Q: What does r2SCAN give for InGaAl3Sb5 in Cm?
A: The mean distance from Al to its 4 nearest neighbours is 2.683 Å.

Q: What does HSE06+D3 give for GaAl₅Se₆ in Cm, No. 8?
A: The mean distance from Al to its 4 nearest neighbours is 2.466 Å.

Task: estimate the PBEsol result for InAlB₄SbAs₅ in Cm, No. 8.
Answer: mean distance from Al to its 4 nearest neighbours 2.492 Å and mean distance from In to its 4 nearest neighbours 2.574 Å

Q: What does HSE06 give for In₂Al₂GaBP₆ in Cm, No. 8?
A: The mean distance from Al to its 4 nearest neighbours is 2.358 Å and the mean distance from In to its 4 nearest neighbours is 2.521 Å.

Q: What does r2SCAN give for GaAl₂Li₃O₆ in Cm, No. 8?
A: The mean distance from Al to its 4 nearest neighbours is 1.802 Å and the mean distance from Ga to its 4 nearest neighbours is 1.900 Å.

Q: What does r2SCAN give for InAlCuAuTe₄ in C2, No. 5?
A: The mean distance from Al to its 4 nearest neighbours is 2.654 Å.

Q: What does r2SCAN give for GaAlRu₄La₄ in C2, No. 5?
A: The mean distance from Al to its 4 nearest neighbours is 2.587 Å and the mean distance from Ga to its 4 nearest neighbours is 2.614 Å.

Task: estimate the r2SCAN+D3(BJ) result for GaAl₃Se₂S₂ in Cm, No. 8.
Answer: mean distance from Al to its 4 nearest neighbours 2.420 Å